Calculated properties

Crystal	Symmetry	Case	Functional	Remark	Result
the gas-phase reaction ZrCl3(NH2) → ZrCl3 + NH2	-	-	a collision-limit estimate on CCSD(T)//PBE0-D3(BJ)	not checked against measurements	log10 k∞ (s⁻¹), upper bound, 200 °C -28.1
amorphous InGaZnO4 with 6.9 OH per nm²	-	band of the Ga-O stretch of OH bonded to Ga (one mode per cell) at the reacting site before the step O-SiH3* + H2O → O-SiH2(OH)* + H2 (earlier: SiH3(NiPr2) binds at O-H and loses NiPr2 as HNiPr2), 1.2 nm² cell	rev-vdW-DF2	such values missed their lab check in r2SCAN+rVV10; one small patch, and a learned potential made the glass	harmonic vibrational wavenumber ν̃ 587 cm-1
O(2×2)/Ru(0001) surface with hcp-site O at 1/4 ML coverage	-	surface Ru atom (bonded to O and 9 Ru, and to Mo of the adsorbate; 1.1 Å below the adsorbate-free surface's top heavy atom) beside intact adsorbed Mo(C6H6)2, areal coverage of 0.99 per square nanometer	RPBE ΔSCF on r2SCAN+rVV10 geometries	its lab check passed, but had no case like this; partly dissociated, with a bond stretched by over 18%; at best metastable, as a reacted form is lower; a bond of the surface opens	Ru 3d5/2 binding energy (referenced to the Fermi level, calibrated to one measured line) 280.00 eV; ΔBE(Ru 3d5/2) vs. the substrate peak 0.00 eV
Si(100)-(2×1), with one H on each dimer atom	-	etch step (*Si)SiBr3 + Br2(g) → *SiBr + SiBr4(g) (Br2 breaking the last Si-Si back bond; once the site has reacted with 2 HBr), 1.18 nm² cell	r2SCAN+rVV10	its k-points omit Γ, so the gap may be too wide; may include the relief of strain in an etched pit	calculated thin-slab E_gap incl. surface states after reaction and desorption of any volatile product 1.86 eV
cuprite (Cu₂O)	-	substitutional vanadium on the Cu site	HSE06	this method missed its lab check	most positive thermodynamically stable charge state 1 e; lowest stable charge state 0.00 e
non-crystalline In-Zn oxide of metal composition In:Zn = 1:1	-	In atom (bonded to 5 O; to 6 O without the defect; 2.81 Å from the defect) at an O vacancy (charge +2; the missing O was bonded to 2 In and 2 Zn; nearest metals Zn at 2.1 Å, Zn at 2.2 Å, In at 2.3 Å, In at 2.8 Å and In at 3.3 Å)	r2SCAN	such values missed their lab check, which had only other elements; a learned potential made the glass	¹¹⁵In quadrupolar coupling constant C_Q 189 MHz; quadrupole asymmetry parameter η 0.41
(Ga, V)-codoped t-HfO₂ (P42/nmc) with dopants on 9.38% and 9.38% of cation sites, respectively	-	zero pressure, one Hf₂₆Ga₃V₃O₆₄ SQS	r2SCAN+rVV10	the tetragonal cell is distorted, and is tetragonal only on average	average Born effective charge of Ga 3.31 e; average Born effective charge of Hf 5.26 e; average Born effective charge of V 5.35 e; average Born effective charge of O -2.54 e
Ge(001)-(2×1) with no spectator adsorbates around the reaction site	-	reaction SiHCl2* → SiCl2* + H* (decomposition of an adsorbed fragment; the group's H moves to a surface Ge atom that is two bonds from its site, and its Si atom bonds to a surface Ge atom that is two bonds from its site) at the two atoms of one dimer (Ge-SiHCl2 and Ge-H), periodic surface cell, 2.56 nm²	r2SCAN+rVV10	a state with two lone dangling bonds may have a lower, spin-polarized form	ΔE_ZPE of the reaction -0.02 eV
beta-Ga₂O₃	C2/m	Ca–Zr defect pair (Ca_Ga–Zr_Ga), lowest-energy configuration for each charge state	DD-r2SCAN	not checked against measurements	V_rel (q = 0) 21.0 Å3; formation energy sensitivity to equibiaxial tensile strain in the (001) plane for the defect with charge 0, ∂E_form/∂ε -375 meV/%; slope of defect formation energy vs. axial tensile strain, uniaxial stress in the [100] direction, q = 0 -81 meV/%
WC	P-6m2	WC-type, (10-11)[-12-10] shear, other stress components relaxed	r2SCAN	-	Cauchy shear stress at 19.7% shear strain 37.9 GPa; Cauchy shear stress at 21% shear strain 37.7 GPa; Cauchy shear stress at 22.8% shear strain 36.3 GPa; Cauchy shear stress at 24.5% shear strain 34.2 GPa
a-HfO₂-coated a-In₃GaZn₂O₈	-	O atom (bonded to 3 Hf at 2.03 to 2.12 Å; 2.4 Å from the defect's centre; 3.2 Å into the amorphous HfO2 from the interface) at an O vacancy (charge 0; 5.5 Å into the amorphous HfO2 from the interface) in a stack	HSE06	one small model of the interface	ground-state O partial charge from intrinsic atomic orbitals -0.74 e
bilayer of BiTeCl (Te-Bi-Cl from the bottom) with its upper layer shifted 5/6 of the cell's long diagonal from AbC CaB stacking	-	bottom-up stacking notation with anions in capitals, the AbC AbC registry lies at 1/3	r2SCAN+rVV10	not checked against measurements	E − E(AbC AbC) 57.84 meV per unit cell; interlayer spacing d (between the facing atomic planes) 3.565 Å; electrostatic potential offset between vacuum plateaus (top minus bottom) -1944.5 mV
aqueous cleavage of the Si-Si bond of SiHF-Si on an edge of a ten-atom cage cut from silicon and capped with H, as on a (100) face (a cluster model of silicon) by acid hydrolysis with H3O⁺	-	3 additional explicit water molecules, 1 M etchant, associative mechanism, second alternative to the lowest pathway found	r2SCAN-D4/SMD//B3LYP-D4	this method missed its lab check; rough, as a constrained structure stands in for a saddle; probably too high, as the hydronium must stay beside the bond	largest free energy barrier at 25 °C measured from the reactants or any preceding minimum 151.3 kJ/mol
wurtzite AlN	P63mc	Ca on Al's site next to Zn on Al's site, in its lowest form at each charge	DD-r2SCAN	the spin is unsure; not checked against measurements	(1+/0) level relative to the valence band maximum 0.93 eV; pressure coefficient of ε(+1/0) − EV -2 meV/GPa; pressure coefficient of EC − ε(+1/0) 46 meV/GPa
o-Hf₀.₅Zr₀.₅O₂(100) on a-SiO₂	-	O vacancy with added H (charge -1; 0.3 Å into the amorphous SiO2 from the interface; nearest its centre are H at 0.0 Å, Si at 1.6 Å and Hf at 2.1 Å) in a stack	PBEsol on HSE06 geometries	atoms' shifts narrowly missed their lab check; one small model of the interface; the alloy is an ordered stand-in; atoms move off their sites	O 1s ΔBE due to the defect (initial state, single atom, r = 2.8 Å from the defect centre) -0.27 eV; defect-induced chemical shift of the oxygen 1s binding energy (initial state, one atom, lower-valued of 2 environments at 3.1 Å from the defect centre) -0.27 eV; defect-induced initial-state O 1s binding-energy shift for one atom 3.1 Å from the defect center (higher-valued of 2 site types at that distance) -0.17 eV; Si 2p ΔBE due to the defect (initial state, single atom, r = 3.2 Å from the defect centre) -0.46 eV; Zr 3d ΔBE due to the defect (initial state, single atom, r = 3.2 Å from the defect centre) -0.23 eV; O 1s ΔBE due to the defect (initial state, single atom, r = 3.6 Å from the defect centre) -0.38 eV
an O vacancy near the interface of SiO2 on Si(001) (model 2)	-	1.4 Å into the amorphous SiO2 from interface 1	HSE06	one site in one model; shallow levels aren't counted	stable defect charge state q from VBM to CBM of Si 0.00 e
non-crystalline In–Ga–Zn oxide with [In]:[Ga]:[Zn] = 1:3:2	-	O atom (bonded to 3 Ga and 1 Zn; 2.92 Å from the defect) at an O vacancy (charge 0; the missing O was bonded to 1 Ga and 3 Zn; nearest metals Zn at 1.2 Å, Ga at 1.4 Å, Zn at 3.0 Å, Zn at 3.2 Å and Ga at 3.2 Å)	HSE06 on r2SCAN geometries	such values missed their lab check; a learned potential made the glass; includes a lasting rearrangement of the glass	¹⁷O NMR quadrupolar coupling parameter C_Q 2.87 MHz
amorphous In-Ga-Zn oxide (In:Ga:Zn = 2:3:1)	-	In atom (with a share of the trapped electrons; neighbours O at 2.13, 2.23, 2.24, 2.31 and 2.60 Å; nearest metal Ga at 2.76 Å; 2.87 Å from the defect) at an O vacancy holding one H (charge -1; as H on metal; the missing O was bonded to 2 In, 1 Ga and 1 Zn; nearest metals In at 2.1 Å, Zn at 2.1 Å, Ga at 2.3 Å, In at 2.9 Å and Ga at 3.4 Å)	LAK on r2SCAN geometries	such values missed their lab check, which had only other elements; a learned potential made the glass; it may ionize in a larger cell; metals trap two of the electrons, and in HSE06 such forms are almost never as stable as charge +1	¹¹⁵In quadrupolar coupling constant C_Q -172 MHz; quadrupole asymmetry parameter η 0.28
OH-functionalized amorphous SiO₂ (4.1 groups/nm²)	-	reaction O-H* + O-Pd(hfac)* → (O)2Pd* + Hhfac (later ligand exchange; following O-H* + Pd(hfac)2 → O-Pd(hfac)* + Hhfac; the grafted Pd is bonded to one O and one OH of the surface), slab area 1.45 nm² per cell	r2SCAN+rVV10	one patch of a glass that a learned potential made	zero-point correction to the activation barrier (from the start of the path) -0.08 eV
clean (110) surface of tantalum	-	C atom (in CH3; bonded to 3 H, and to 3 Ta of the surface) of reacted Pt(MeCp)Me3 (split into C8H13Pt (on Ta) and CH3 (on Ta)), areal coverage of 0.81 per square nanometer	r2SCAN+rVV10	other products may be lower	smallest bond length d(C–H) 1.11 Å; longest C-H bond distance 1.12 Å; minimum adsorbate–substrate bond length d(C–Ta) 2.34 Å; d_max(C–Ta_surf) 2.49 Å; height along the surface normal, measured from the adsorbate-free slab's topmost heavy atom 1.8 Å
non-crystalline In-Zn oxide of metal composition In:Zn = 1:3	-	Zn atom (with a share of the trapped electrons; neighbours O at 1.94, 2.08 and 2.11 Å; nearest metal Zn at 2.45 Å; 2.38 Å from the defect) at interstitial H (charge -1; as a hydroxyl; nearest metals Zn at 2.4 Å, Zn at 2.4 Å, Zn at 2.7 Å, Zn at 2.8 Å and Zn at 2.9 Å)	r2SCAN	such values missed their lab check; a learned potential made the glass; it may ionize in a larger cell; metals trap two of the electrons, and in HSE06 such forms are almost never as stable as charge +1; includes a lasting rearrangement of the glass	nuclear quadrupole coupling constant C_Q of ⁶⁷Zn -22.2 MHz; quadrupole asymmetry parameter η 0.75
ordered Hf₀.₅Zr₀.₅O₂	Pc	Ga–vacancy defect pair (Ga_Hf–V_O), polar orthorhombic phase, Hf and Zr in alternate (001) planes, charge -2, spin 1/2, on the O site with 2 Hf and 1 Zr at a mean 2.11 Å, about C1 symmetry, nucleus: O with 2 Hf at 2.11 to 2.25 Å and 2 Zr at 2.16 to 2.20 Å, 2.2 Å from the atom with the most spin	DD-PBE0 on HSE06 geometries	-	isotropic ¹⁷O HFCC -7.76 MHz; uniaxial hyperfine constant b of the oxygen-17 nucleus (A∥ = a + 2b) -5.30 MHz; ¹⁷O CQ 1.13 MHz; atomic spin population (Voronoi partitioning) 0.065 electrons
planar-constrained hexagonal h-GaN with 12.5% of the cations replaced by Mg and 12.5% by Sn	-	zero pressure, one Ga₃₆Mg₆Sn₆N₄₈ SQS	PBEsol	not checked against measurements	relative energy with respect to the wurtzite phase 351.1 meV per formula unit
ZrO₂	Pca2₁	polar orthorhombic cell, lattice parameters b < c < a, [010] uniaxial tension, remaining stresses fully relaxed	r2SCAN	-	energy relative to the unstrained structure at 13.8% tensile strain 198.2 meV atom⁻¹; energy relative to the unstrained structure at 15% tensile strain 229.1 meV atom⁻¹; energy relative to the unstrained structure at 16.2% tensile strain 259.4 meV atom⁻¹; energy relative to the unstrained structure at 17.5% tensile strain 288.0 meV atom⁻¹